Computed values

ferroelectric o-phase (Pca21) Hf0.5Zr0.5O2 (001) layer between two grounded W (110) contacts, 8 cation planes thick, ordered alloy, at +2% biaxial strain, bcc W strained to fit the film, abrupt single-domain model, polarization counted from cubic fluorite, at the interface that the polarization points away from / r2SCAN+rVV10 (remark: not checked against measurements) / distance from the film's outermost cations to the electrode's first plane 2.77 Å / buckling of the electrode's first plane 0.22 Å / Bader charge of the nearer half of the electrode 3.24 e/nm² / mean Bader charge of the film's outermost O -1.25 e / greatest height of the film's O beyond its outermost cations 1.48 Å